Calculated properties

Y- and Ta-codoped o-ZrO2 (Pca2₁), Y at 12.5% and Ta at 12.5% of the cation sublattice, zero stress, one Zr24Y4Ta4O64 special quasirandom structure (SQS); DFT-PBEsol; mean static permittivity (at fixed strain): 27.3; static permittivity along the long axis a (at fixed strain): 23.3; static permittivity along b (at fixed strain): 30.2; static permittivity along the polar axis c (at fixed strain): 28.3
polar orthorhombic (Pca21) Hf0.5Zr0.5O2 with Ga on 6.25% of the cation sites and compensating vacancies on 1.56% of the O sites, (111) film, εxx = εyy = +1%, single SQS cell (Hf15Zr15Ga2O63); DFT (LDA) (remark: not checked against measurements); mean static permittivity (at fixed strain): 24.7; static permittivity normal to the film (at fixed strain): 25.0; mean optical permittivity: 5.26; static permittivity along the long axis a (at fixed strain): 20.7; static permittivity along b (at fixed strain): 25.9; static permittivity along the polar axis c (at fixed strain): 27.4
gallium- and fluorine-doped tetragonal ZrO2 (space group P42/nmc) with Ga on 3.12% of the cation sites and F on 1.56% of the anion sites, zero stress, one Zr31GaO63F special quasirandom structure (SQS); r²SCAN+rVV10 (remark: this method missed its lab check); mean static permittivity (at fixed strain): 49.0; lowest principal static permittivity (at fixed strain): 18.1; middle principal static permittivity (at fixed strain): 63.4; highest principal static permittivity (at fixed strain): 65.5
Hf0.5Zr0.5O2:Al,Ta (6.25 and 6.25 cat%, respectively) in the monoclinic P21/c phase, zero stress, one Hf14Zr14Al2Ta2O64 special quasirandom structure (SQS); DFT-HSE06; mean static permittivity (at fixed strain): 18.6; lowest principal static permittivity (at fixed strain): 15.8; middle principal static permittivity (at fixed strain): 19.2; highest principal static permittivity (at fixed strain): 20.8
monoclinic (P21/c) Hf0.5Zr0.5O2 with Y on 6.25% of the cation sites, compensating vacancies on 1.56% of the O sites and uncompensated vacancies on 1.56% of the O sites, stress-free, one quasi-random Hf15Zr15Y2O62 cell; DFT-HSE06 (remark: not checked against measurements; only r2SCAN+rVV10 found the lowest electronic state); mean static permittivity (at fixed strain): 18.6; mean optical permittivity: 4.56; lowest principal static permittivity (at fixed strain): 17.0; middle principal static permittivity (at fixed strain): 18.7; highest principal static permittivity (at fixed strain): 20.1
rutile-structured TiO2 with 2 aluminum substituted for titanium and 1 missing oxygen atom per 8 formula units, -1% biaxially strained (100) film, most stable arrangement identified, space group P1, axes as in ideal rutile, single-domain state at constant strain and 0 K; DFT (LDA) (remark: the same calculation in r2SCAN+rVV10 missed its lab check; undoped rutile TiO2 comes out much too soft); mean static permittivity: 41.2; static permittivity normal to the film: 32.8; static permittivity along a: 32.9; static permittivity along b: 31.1; static permittivity along c: 59.7
Pca2₁ ZrO2, (001) film, εxx = εyy = -3%; DFT-r2SCAN (remark: not checked against measurements); mean static permittivity (at fixed strain): 23.3; static permittivity normal to the film (at fixed strain): 26.1; mean optical permittivity: 5.06; static permittivity along the long axis a (at fixed strain): 20.0; static permittivity along b (at fixed strain): 23.9; static permittivity along the polar axis c (at fixed strain): 26.1
polar orthorhombic (Pca2_1) ZrO2, Ge on 6.25% of cation sites, uncompensated O vacancies on 3.12% of O sites, zero stress, one Zr30Ge2O62 special quasirandom structure (SQS); r²SCAN+rVV10 (remark: not checked against measurements); mean static permittivity (at fixed strain): 26.4; mean optical permittivity: 5.10; static permittivity along the long axis a (at fixed strain): 25.1; static permittivity along b (at fixed strain): 25.9; static permittivity along the polar axis c (at fixed strain): 28.3
tetragonal (P42/nmc) HfO2 with Si on 6.25% of the cation sites, with the dopants filling adjacent cation planes in turn, normal to the polar phase's c axis, stress-free, Hf30Si2O64 cell; DFT (LDA) (remark: the same calculation in r2SCAN+rVV10 missed its lab check; the tetragonal cell is distorted, and is tetragonal only on average; the cell is held, and may deform if free; linear only in small fields); mean static permittivity (at fixed strain): 40.6; lowest principal static permittivity (at fixed strain): 21.8; middle principal static permittivity (at fixed strain): 39.1; highest principal static permittivity (at fixed strain): 60.8
TiO2 (anatase, 8 f.u.) with Dy on 1 of the Ti sites and 1 H in interstitial positions, lowest in energy of the arrangements tried, relaxed to σij = 0, P1 space group, ideal anatase frame with a ≤ b, one domain, fixed-strain response at 0 K; r²SCAN+rVV10 with PBEsol's Born charges and ε∞ (remark: this method missed its lab check; functionals disagree over twofold along one direction; the cell is polar, so this may be a frozen ferroelectric's response); mean static permittivity: 50.0; static permittivity along a: 40.1; static permittivity along b: 85.8; static permittivity along c: 24.2
Pca2_1 ZrO2:(La,Y) with 3.12% La and 3.12% Y on the cation sublattice and 1.56% charge-compensating V_O on the O sublattice, zero stress, one Zr30LaYO63 special quasirandom structure (SQS); DFT (LDA); mean static permittivity (at fixed strain): 25.1; static permittivity along the long axis a (at fixed strain): 21.7; static permittivity along b (at fixed strain): 26.3; static permittivity along the polar axis c (at fixed strain): 27.3
polar orthorhombic (Pca21) ZrO2 with Se on 6.25% of the anion sites, Zr32O60Se4 cell at its equilibrium lattice parameters; DFT-PBEsol; mean static permittivity (at fixed strain): 29.9; static permittivity along the long axis a (at fixed strain): 26.1; static permittivity along b (at fixed strain): 29.0; static permittivity along the polar axis c (at fixed strain): 34.8
tetragonal (P42/nmc) HfO2 with La on 12.5% of the cation sites and W on 6.25% of the cation sites, stress-free, one quasi-random Hf26La4W2O64 cell; DFT (LDA) (remark: the same calculation in r2SCAN+rVV10 missed its lab check; the tetragonal cell is distorted, and is tetragonal only on average); mean static permittivity (at fixed strain): 35.9; lowest principal static permittivity (at fixed strain): 23.9; middle principal static permittivity (at fixed strain): 37.7; highest principal static permittivity (at fixed strain): 46.0
P42/nmc tetragonal HfO2 containing 12.5% titanium on the metal sites, -2% biaxial strain relative to the polar phase's (001) plane, lowest-energy orientation for this phase, one Hf28Ti4O64 SQS cell; DFT-PBEsol (remark: the same calculation in r2SCAN+rVV10 missed its lab check; the tetragonal cell is distorted, and is tetragonal only on average); mean static permittivity (at fixed strain): 30.4; static permittivity normal to the film (at fixed strain, with its fourfold axis along the film's normal): 20.0; lowest principal static permittivity (at fixed strain): 19.8; middle principal static permittivity (at fixed strain): 33.7; highest principal static permittivity (at fixed strain): 37.8
polar orthorhombic (Pca21) HfO2 with Ca on 3.12% of the cation sites and compensating vacancies on 1.56% of the O sites, (001) film, εxx = εyy = 0%, single SQS cell (Hf31CaO63); DFT (LDA) (remark: not checked against measurements); mean static permittivity (at fixed strain): 21.0; static permittivity normal to the film (at fixed strain): 21.4; mean optical permittivity: 5.09; static permittivity along the long axis a (at fixed strain): 18.9; static permittivity along b (at fixed strain): 22.7; static permittivity along the polar axis c (at fixed strain): 21.4
polar orthorhombic (Pca21) HfO2 with Ba on 9.38% of the cation sites and compensating vacancies on 4.69% of the O sites, stress-free, one quasi-random Hf29Ba3O61 cell; DFT (LDA) (remark: a more distorted form of the stress-free polar phase is lower); mean static permittivity (at fixed strain): 22.0; static permittivity along the long axis a (at fixed strain): 20.4; static permittivity along b (at fixed strain): 23.0; static permittivity along the polar axis c (at fixed strain): 22.7
P42/nmc tetragonal Hf0.5Zr0.5O2, Sc on 12.5% of cation sites, compensating O vacancies on 3.12% of O sites, 0% biaxial strain relative to the polar phase's (111) plane, lowest-energy orientation for this phase, one Hf14Zr14Sc4O62 SQS cell; DFT-r2SCAN (remark: the same calculation in r2SCAN+rVV10 missed its lab check); mean static permittivity (at fixed strain): 54.9; static permittivity normal to the film (at fixed strain, with its fourfold axis at about 55° to the film's normal): 46.2; lowest principal static permittivity (at fixed strain): 20.1; middle principal static permittivity (at fixed strain): 65.2; highest principal static permittivity (at fixed strain): 79.2
anatase TiO2 with 2 Ti replaced by Zr in a supercell of 8 formula units, single SQS cell of P-1 symmetry, stress-free lattice, ideal anatase axes chosen so that a ≤ b, single domain, mechanically clamped response at 0 K; r²SCAN+rVV10 with PBEsol's Born charges and ε∞ (remark: this method missed its lab check); mean static permittivity: 50.8; static permittivity along a: 77.0; static permittivity along b: 50.1; static permittivity along c: 25.3
Ruddlesden-Popper phase Sr3Ti2O7 with 2 Ca substituted for Sr in a cell of 2 formula units, lowest arrangement found, stress-free, space group Cc, the ideal Ruddlesden-Popper cell's axes a ≤ b, single domain at 0 K and fixed strain; r²SCAN+rVV10 with PBEsol's Born charges and ε∞ (remark: this method missed its lab check; the cell is polar, so this may be a frozen ferroelectric's response); mean static permittivity: 67.5; static permittivity along a: 86.9; static permittivity along b: 86.9; static permittivity along c: 28.7
polar orthorhombic (space group No. 29) HfO2 with Zr on 75% of cation sites, the dopants arranged to fill adjacent cation planes normal to c in turn, Zr24Hf8O64 cell at its equilibrium lattice parameters; r²SCAN+rVV10; mean static permittivity (at fixed strain): 23.9; static permittivity along the long axis a (at fixed strain): 20.7; static permittivity along b (at fixed strain): 25.9; static permittivity along the polar axis c (at fixed strain): 25.1
P42/nmc tetragonal Hf0.5Zr0.5O2, Zn on 3.12% of cation sites, compensating O vacancies on 1.56% of O sites, 0% biaxial strain relative to the polar phase's (001) plane, lowest-energy orientation for this phase, one Zr16Hf15ZnO63 SQS cell; r²SCAN+rVV10 (remark: this method missed its lab check); mean static permittivity (at fixed strain): 55.7; static permittivity normal to the film (at fixed strain, with its fourfold axis in the film's plane): 75.6; lowest principal static permittivity (at fixed strain): 18.8; middle principal static permittivity (at fixed strain): 68.0; highest principal static permittivity (at fixed strain): 80.3
perovskite phase of SrTiO3, (111) film clamped to the lattice of LaNiO3, space group C2/m, pseudocubic axes a ≤ b ≤ c, single domain at 0 K and fixed strain; DFT (LDA) (remark: the same calculation in r2SCAN+rVV10 missed its lab check; functionals disagree over twofold along one direction; omits the quantum motion that keeps real SrTiO3 non-polar); mean static permittivity: 169; static permittivity normal to the film: 203; static permittivity along a: 164; static permittivity along b: 171; static permittivity along c: 171
rutile TiO2, (101) film at +3% biaxial strain, space group P1, the ideal rutile cell's axes, single domain at 0 K and fixed strain; DFT-PBEsol (remark: the same calculation in r2SCAN+rVV10 missed its lab check; undoped rutile TiO2 comes out much too soft); mean static permittivity: 189; static permittivity normal to the film: 194; static permittivity along a: 127; static permittivity along b: 123; static permittivity along c: 318
polar orthorhombic (Pca21) ZrO2 with Er on 6.25% of the cation sites and compensating vacancies on 1.56% of the O sites, zero stress, one Zr30Er2O63 special quasirandom structure (SQS); DFT-PBEsol; mean static permittivity (at fixed strain): 26.4; static permittivity along the long axis a (at fixed strain): 22.3; static permittivity along b (at fixed strain): 28.2; static permittivity along the polar axis c (at fixed strain): 28.8